Calculated properties

With PBEsol, we obtain for Mg grain-boundary diffusion in fcc Rh along the Σ5 (310)[001] symmetric tilt boundary (remark: the same calculation in r2SCAN missed its lab check) an energy of the substitutional Mg above the most stable state of Mg there of 0.00 eV, an energy of the pair of substitutional Mg and a vacancy on Rh sites above the most stable state of Mg there of 1.29 eV and an energy of the Mg interstitial or interstitialcy above the most stable state of Mg there of 1.04 eV.